Simulation summary

Q: What does HSEsol give for the (110) tetragonal Mn2Fe3Pt2Ni3 surface (space group P4mm) (film 7.3 angstroms in thickness) (remark: not the ground state; doubtful: it includes the strain energy of another functional's geometry)?
A: The surface formation energy is 2.04 J/m².

Q: What does r2SCAN+rVV10 give for monoclinic NbCr2S6 (space group C2/m)?
A: The DOS within ~0.4 eV of EF is 0.401 states/eV per atom, the spin polarisation in the vicinity of the Fermi level is 64.57 % and the largest local magnetic moment (spin contribution) is 2.816 μ_B.

Task: estimate the r2SCAN result for PtNi3 (space group Cmmm).
Answer: DOS within ~0.4 eV of EF 1.129 states/eV per atom, spin polarisation in the vicinity of the Fermi level -73.41 % and largest local magnetic moment (spin contribution) 0.875 μ_B

Task: estimate the r2SCAN result for a neutral S vacancy (next to 1 Bi and 2 Sb) in a sheet of Bi2Sb2S3Te3 (20-atom cell).
Answer: distance between the outermost atomic planes 7.497 Å, mean outward NN displacement Δr around the defect -0.059 Å and largest displacement of a host atom 0.239 Å